Simulation summary

We ran r2SCAN + T-matrix and Boltzmann transport on P_Zn in ZnO (q = +3, defect density 1×10²⁰ cm⁻³, without phonon-carrier scattering, orientational average) (remark: this method missed its lab check on dopants that give free carriers; the defect's scattering is probably a little low) and found that its lattice thermal conductivity at 300 K (with only the defect's force-constant change) is 23.1 W/(m K).

When Al_Zr in m-ZrO2 (charge state -1, free-carrier scattering neglected, directionally averaged) is calculated with HSE06 (partly with r2SCAN force constants) + T-matrix and Boltzmann transport (remark: the same calculation in r2SCAN missed its lab check on dopants that give free carriers; the defect's scattering is probably a little low; the host's anharmonic force constants fit less well than usual), the lattice thermal conductivity at 300 K (1e17 defects/cm³) is 11.1 W/(m K), the lattice thermal conductivity at 300 K (1e18 defects/cm³) is 11.1 W/(m K), the lattice thermal conductivity at 300 K (1e19 defects/cm³) is 10.9 W/(m K), the lattice thermal conductivity at 300 K (1e20 defects/cm³) is 9.70 W/(m K) and the lattice thermal conductivity at 300 K (1e21 defects/cm³) is 5.96 W/(m K).

We ran PBEsol (partly with r2SCAN force constants) + T-matrix and Boltzmann transport on Fe_Al in AlN (isotropic average, defect density 1e20 cm-3, +1 charge state, 4 unpaired spins, electron-phonon scattering not included) (remark: the same calculation in r2SCAN missed its lab check on dopants that give free carriers; the defect's scattering is probably a little low; leaves out scattering by the defect's spin or reorientation; the force constants are rough; sensitive to a small gap between the defect's levels) and found that its lattice thermal conductivity at 300 K (free paths limited by boundaries to 20 nm) is 26.2 W/(m K), its lattice thermal conductivity at 300 K (free paths limited by boundaries to 100 nm) is 50.6 W/(m K) and its lattice thermal conductivity at 300 K (free paths limited by boundaries to 1000 nm) is 79.7 W/(m K).

When Zn_C in 4H-SiC (polytype 4H, site C(h), charge state 0, 2 unpaired e⁻, avg. over directions) is calculated with PBEsol (partly with r2SCAN force constants) + T-matrix and Boltzmann transport (remark: the same calculation in r2SCAN missed its lab check; leaves out scattering by the defect's spin or reorientation; may not be converged in the phonon mesh; from a small supercell, whose images affect the defect strongly; sensitive to a small gap between the defect's levels), the lattice thermal conductivity at 300 K (1e17 defects/cm³) is 419 W/(m K), the lattice thermal conductivity at 300 K (1e18 defects/cm³) is 378 W/(m K), the lattice thermal conductivity at 300 K (1e19 defects/cm³) is 259 W/(m K) and the lattice thermal conductivity at 300 K (1e20 defects/cm³) is 117 W/(m K).

When interstitial O in C (Fd-3m) (neutral) is calculated with r2SCAN + T-matrix and Boltzmann transport (remark: this method missed its lab check; rough, as an atom is too loosely held to be harmonic), the lattice thermal conductivity at 300 K (1e17 defects/cm³) is 2330 W/(m K), the lattice thermal conductivity at 300 K (1e18 defects/cm³) is 2270 W/(m K), the lattice thermal conductivity at 300 K (1e19 defects/cm³) is 1860 W/(m K), the lattice thermal conductivity at 300 K (1e20 defects/cm³) is 940 W/(m K) and the lattice thermal conductivity at 300 K (1e21 defects/cm³) is 327 W/(m K).

When B_Sb in AlSb (q = -2, defect density 1×10²⁰ cm⁻³, without phonon-carrier scattering) is calculated with r2SCAN + T-matrix and Boltzmann transport (remark: this method missed its lab check on dopants that give free carriers), the lattice thermal conductivity at 300 K (with only the defect's mass change) is 31.8 W/(m K).

We ran PBEsol (partly with r2SCAN force constants) + T-matrix and Boltzmann transport on Hf_Si in Si (charge state 0, optimized geometry with off-center Hf) (remark: the same calculation in r2SCAN missed its lab check; rough, as it's largely extrapolated to long waves; from a small supercell, whose images affect the defect strongly) and found that its lattice thermal conductivity at 300 K (1e21 defects/cm³) is 11.7 W/(m K).

When Al_Si in beta-Si3N4 (#176) (q = -1, defect density 1×10²⁰ cm⁻³, without phonon-carrier scattering, orientational average) is calculated with PBEsol (partly with r2SCAN force constants) + T-matrix and Boltzmann transport (remark: the same calculation in r2SCAN missed its lab check on dopants that give free carriers; this method makes the pure crystal's conductivity far too high), the lattice thermal conductivity at 300 K (with only the defect's mass change) is 163 W/(m K).

We ran PBEsol (partly with r2SCAN force constants) + T-matrix and Boltzmann transport on As_Ga in rhombohedral ZnInGaO4 (#160) (ordered cell, neutral defect density 1e20 cm⁻³) (remark: the same calculation in r2SCAN missed its lab check; the real, disordered material conducts heat much less well) and found that its lattice thermal conductivity at 300 K (perpendicular to c) is 18.3 W/(m K) and its lattice thermal conductivity at 300 K (along c) is 15.2 W/(m K).

We ran r2SCAN + T-matrix and Boltzmann transport on Sb on P's site in zinc-blende InP (F-43m) (neutral, 1e20 defects/cm³) (remark: this method missed its lab check) and found that its lattice thermal conductivity at 300 K (with only the defect's mass change) is 33.4 W/(m K) and its lattice thermal conductivity at 300 K (with only the defect's force-constant change) is 44.7 W/(m K).

We ran HSE06 (partly with r2SCAN force constants) + T-matrix and Boltzmann transport on Ta_Ge in zincblende GeSi (ordered structure, charge state -1, 2 unpaired electrons, free-carrier scattering neglected) (remark: the same calculation in r2SCAN missed its lab check on dopants that give free carriers; leaves out scattering by the defect's spin or reorientation; from a small supercell, whose images affect the defect strongly; the real, disordered material conducts heat much less well) and found that its lattice thermal conductivity at 300 K (1e17 defects/cm³) is 131 W/(m K), its lattice thermal conductivity at 300 K (1e18 defects/cm³) is 120 W/(m K), its lattice thermal conductivity at 300 K (1e19 defects/cm³) is 85.4 W/(m K), its lattice thermal conductivity at 300 K (1e20 defects/cm³) is 39.3 W/(m K) and its lattice thermal conductivity at 300 K (1e21 defects/cm³) is 13.4 W/(m K).

When N_O in alpha-Al2O3 (charge state -1, free-carrier scattering neglected, directionally averaged) is calculated with r2SCAN + T-matrix and Boltzmann transport (remark: this method missed its lab check on dopants that give free carriers; the defect's scattering is probably a little low), the lattice thermal conductivity at 300 K (1e17 defects/cm³) is 39.5 W/(m K), the lattice thermal conductivity at 300 K (1e18 defects/cm³) is 39.5 W/(m K), the lattice thermal conductivity at 300 K (1e19 defects/cm³) is 39.4 W/(m K), the lattice thermal conductivity at 300 K (1e20 defects/cm³) is 38.1 W/(m K) and the lattice thermal conductivity at 300 K (1e21 defects/cm³) is 31.8 W/(m K).

When interstitial H in wurtzite BeO (P63mc) (charge +1, no free-carrier scattering, averaged over directions) is calculated with PBEsol (partly with r2SCAN force constants) + T-matrix and Boltzmann transport (remark: the same calculation in r2SCAN missed its lab check on dopants that give free carriers; the defect's scattering is probably a little low; rough, as an atom is too loosely held to be harmonic), the lattice thermal conductivity at 300 K (1e17 defects/cm³) is 370 W/(m K), the lattice thermal conductivity at 300 K (1e18 defects/cm³) is 361 W/(m K), the lattice thermal conductivity at 300 K (1e19 defects/cm³) is 315 W/(m K), the lattice thermal conductivity at 300 K (1e20 defects/cm³) is 174 W/(m K) and the lattice thermal conductivity at 300 K (1e21 defects/cm³) is 55.3 W/(m K).

We ran HSE06 (partly with r2SCAN force constants) + T-matrix and Boltzmann transport on As on Ga's site in alpha-Ga2O3 (R-3c) (charge +2, no free-carrier scattering, 1e20 defects/cm³, averaged over directions) (remark: the same calculation in r2SCAN missed its lab check on dopants that give free carriers; the defect's scattering is probably a little low) and found that its lattice thermal conductivity at 300 K (with only the defect's force-constant change) is 13.8 W/(m K).

We ran r2SCAN + T-matrix and Boltzmann transport on B_In in InAs (neutral defects at 1e20 cm⁻³) (remark: this method missed its lab check; the host's gap nearly or wholly closes in this functional) and found that its lattice thermal conductivity at 300 K (with only the defect's mass change) is 18.7 W/(m K) and its lattice thermal conductivity at 300 K (with only the defect's force-constant change) is 16.8 W/(m K).

When Er_Ga in GaN (neutral defects, 1 × 10²⁰ cm⁻³, directionally averaged) is calculated with HSE06 (partly with r2SCAN force constants) + T-matrix and Boltzmann transport (remark: the same calculation in r2SCAN missed its lab check; from a small supercell, whose images affect the defect strongly), the lattice thermal conductivity at 300 K (free paths limited by boundaries to 20 nm) is 17.0 W/(m K), the lattice thermal conductivity at 300 K (free paths limited by boundaries to 100 nm) is 36.3 W/(m K) and the lattice thermal conductivity at 300 K (free paths limited by boundaries to 1000 nm) is 60.5 W/(m K).

When Sn_B in c-BN (q = +1, defect density 1×10²⁰ cm⁻³, without phonon-carrier scattering) is calculated with PBEsol (partly with r2SCAN force constants) + T-matrix and Boltzmann transport (remark: the same calculation in r2SCAN missed its lab check on dopants that give free carriers; the defect's scattering is probably a little low; from a small supercell, whose images affect the defect strongly), the lattice thermal conductivity at 300 K (with only the defect's force-constant change) is 465 W/(m K).

We ran HSE06 (partly with r2SCAN force constants) + T-matrix and Boltzmann transport on Cd_Ga in GaAs (q = -1, defect density 1×10²⁰ cm⁻³, without phonon-carrier scattering) (remark: the same calculation in r2SCAN missed its lab check on dopants that give free carriers; the defect's scattering is probably a little low) and found that its lattice thermal conductivity at 300 K (free paths limited by boundaries to 20 nm) is 5.89 W/(m K), its lattice thermal conductivity at 300 K (free paths limited by boundaries to 100 nm) is 11.7 W/(m K) and its lattice thermal conductivity at 300 K (free paths limited by boundaries to 1000 nm) is 20.2 W/(m K).

We ran HSE06 (partly with r2SCAN force constants) + T-matrix and Boltzmann transport on Au_i in Ge (q = +1, defect density 1×10²⁰ cm⁻³, without phonon-carrier scattering) (remark: the same calculation in r2SCAN missed its lab check on dopants that give free carriers; rough, as an atom is too loosely held to be harmonic) and found that its lattice thermal conductivity at 300 K (free paths limited by boundaries to 20 nm) is 6.13 W/(m K), its lattice thermal conductivity at 300 K (free paths limited by boundaries to 100 nm) is 10.4 W/(m K) and its lattice thermal conductivity at 300 K (free paths limited by boundaries to 1000 nm) is 14.9 W/(m K).

We ran PBEsol (partly with r2SCAN force constants) + T-matrix and Boltzmann transport on Br on O's site in MgO (Fm-3m) (charge +1, no free-carrier scattering, 1e20 defects/cm³) (remark: the same calculation in r2SCAN missed its lab check on dopants that give free carriers; the defect's scattering is probably a little low) and found that its lattice thermal conductivity at 300 K (with only the defect's force-constant change) is 39.8 W/(m K).